Computed values

When hexagonal Sc4As3Te (P63/mmc) is calculated with r²SCAN, the density of states within about 0.4 eV of the Fermi level is 0.311 states/eV per atom.